Ca5Mn5O13 (#83); PET-OMat-S (machine-learned potential) (remark: not the ground state); elastic constant C11: 156.3 GPa; elastic constant C12: 81.63 GPa; elastic constant C13: 94.06 GPa; elastic constant C33: 218.5 GPa; elastic constant C44: 70.11 GPa